DFT results

the Mn-Co-Rh compound MnCo₂Rh₆ [P3̄1m, #162] was studied in r²SCAN, where its shear elastic modulus equals 122 GPa and its elastic modulus equals 312 GPa.

Within r²SCAN, Mg₅Zn₁₄AlO(OH)₂₀F₁₉ [P1, #1] is found to have a formation enthalpy of -2.04 eV/atom.